Computed values

## V3S2 (vanadium sulfide) (space group I4/mmm, #139)
r2SCAN+rVV10 results
energy of formation: -0.9 eV/atom

## CaRhBi2 (space group P4/nmm), Cd substituting for Bi (8-fold site), 1 in 16
r²SCAN results
lattice constant a: 4.544 Å
lattice constant c: 9.896 Å
mean distance from the doped site to its 8 nearest neighbours: 3.317 Å
change in volume per atom: -1.108 %

## ZrNbTe4 (space group P-3m1), neutral Zr vacancy, 24-atom cell, from the pure elements
r2SCAN+D3(BJ) results
defect formation energy: 5.0 eV

## TiCoP (space group Pnma), (010) surface, 7.0 Å film
PBEsol+DMFT results
largest lasting moment of a d shell in the paramagnet: 0.252 μB
largest instantaneous moment of a d shell: 1.608 μB
mass enhancement of the quasiparticles: 1.330

## YbNi2AsP (space group Fmm2)
r²SCAN results
elastic Debye temperature: 360.9 K

## CaHfO3 (space group R-3), (11-20) surface, 5.5 Å film
HISS results
calculated band gap: 5.8 eV

## Fe-Ga compound Fe3Ga2 (space group R-3m, #166), germanium substituting for gallium, 1 in every 14 substituted
GGA-PBEsol results
lattice constant a: 4.035 Å
lattice constant c: 12.80 Å
mean distance from the doped site to its 14 nearest neighbours: 2.666 Å
change in volume per atom: -0.008 %

## Br2CdI2Pb (space group C2/m, #12), neutral copper interstitial, 36-atom supercell, referenced to the pure elements
vdW-DF2 results
remark: doubtful: it includes the strain energy of another functional's geometry
defect formation energy: 2.1 eV

## Ca3AlO (calcium aluminum oxide) (space group Pm-3m, #221)
r2SCAN+rVV10 results
energy of formation: -1.4 eV/atom

## Hf2Co6B (hafnium cobalt boride), (111)-cut slab, roughly 9 angstroms thick, using the ordered phase's crystallographic axes, outermost cobalt atoms replaced by iridium
r²SCAN results
remark: doubtful
work function: 5.2 eV

## AlCTa2 MAX phase
r2SCAN+rVV10 results
density of states within about 0.4 eV of the Fermi level: 0.288 states/eV per atom

## Nb3S4 (niobium sulfide) (space group P63/m, #176), vanadium substituting for niobium, 1 in every 12 substituted
PET-MAD-S 1.6 (machine-learned potential) results
substitution energy: 0.5 eV

## MnFe2PtNi2 (space group P4mm)
PET-OMat-S (machine-learned potential) results
remark: not the ground state
volume: 12 Å³/atom

## Cr-Rh compound CrRh3 (space group Pm-3m, #221), iron substituting for rhodium, 1 in every 24 substituted
PET-OMat-S (machine-learned potential) results
substitution energy: 0.3 eV

## PtAgBi6 (space group R-3), (11-20) surface, 7.0 Å film
r²SCAN results
density of states within about 0.2 eV of the Fermi level: 0.215 states/eV per atom

## CsBeCl3 (cesium beryllium chloride) (space group C2/m, #12), (110) surface, t_film = 7.0 Å
HSE06 results
mean distance to the nearest neighbour: 2.287 Å
distance between the film's outermost nuclei: 5.397 Å
shortest distance between two atoms: 1.950 Å

## IrCo3 (space group P-6m2), (11-20) surface, 6.4 Å film
GGA-PBEsol results
density of states within about 0.2 eV of the Fermi level: 1.309 states/eV per atom
spin polarisation near the Fermi level: -42.95 %
largest spin moment on one atom: 1.928 μB

## Sc4InAlN6 (scandium indium aluminum nitride) (space group Pm, #6), neutral scandium vacancy (site 1 of 4), supercell of 24 atoms
r2SCAN-L results
calculated widest gap near the Fermi level: 1.615 eV
calculated gap between filled and empty levels: 0.000 eV

## B2 TiRu (space group Pm-3m), Mn substituting for Ti, 6.25% Mn
r²SCAN results
density of states within about 0.4 eV of the Fermi level: 0.300 states/eV per atom
spin polarisation near the Fermi level: 20.65 %
net spin moment of the cell: 4.485 μB
largest spin moment on one atom: 3.999 μB

## Y3NiIn3Si2 (yttrium nickel indium silicide) (space group P31m, #157), neutral native yttrium interstitial, 27-atom supercell, referenced to the pure elements
PET-OMat-S (machine-learned potential) results
defect formation energy: 4.4 eV

## C7Nb2PSi2Ta4 (space group P3m1, #156), dopants on mutually distant sites
AM05 results
density of states within about 0.4 eV of the Fermi level: 0.426 states/eV per atom

## Fe-Co-Ga compound Fe2Co3Ga (space group P-3m1, #164), (10-10) surface, t_film = 6.9 Å
GGA-PBEsol results
net moment: 1.6 μB/atom

## Co-Al compound CoAl2 (space group P4/mmm, #123), silicon substituting for aluminum, 1 in every 16 substituted
r2SCAN+SOC results
density of states within about 0.4 eV of the Fermi level: 0.420 states/eV per atom

## CaPdGe (space group P21/c), (010) surface, 11.4 Å film
r²SCAN results
density of states within about 0.2 eV of the Fermi level: 0.455 states/eV per atom

## BaPdCuSb2 (barium palladium copper antimonide) (space group P4/nmm, #129), neutral carbon interstitial, supercell of 30 atoms
HSE06 results
density of states within about 0.4 eV of the Fermi level: 0.337 states/eV per atom

## CsKPdH4 (cesium potassium palladium hydride) (space group I-4m2, #119), (100) surface, t_film = 6.1 Å
HSE06 results
distance between the film's outermost nuclei: 4.574 Å
shortest distance between two atoms: 1.628 Å

## SrAu4ZnIn (space group I-4m2), (100) surface, 3.5 Å film
HISS results
remark: doubtful: it includes the strain energy of another functional's geometry
surface energy: 0.9 J/m2

## Ag2MgS4Si (space group I-42m, #121), neutral silver antisite on the magnesium site, 32-atom supercell, referenced to the pure elements
r²SCAN results
defect formation energy: 3.3 eV

## Ti4Ru8Sn3Ge (space group Pm-3m)
PET-MAD-S 1.6 (machine-learned potential) results
bulk modulus: 204 GPa

## RuNi3Si4 (ruthenium nickel silicide) (space group R3, #146), germanium substituting for silicon (next to 6 Ni, 1 Ru and 6 Si), 1 in every 16 substituted
GGA-PBEsol results
substitution energy: 0.7 eV

## Fe-Pt-Pd compound Fe3Pt2Pd (space group P2/m, #10)
GGA-PBEsol results
shortest distance between two atoms: 2.627 Å

## ZrSn2S6 (space group P-31m), sheet, 1 layer
evGW0@PBEsol results
calculated band gap: 2.7 eV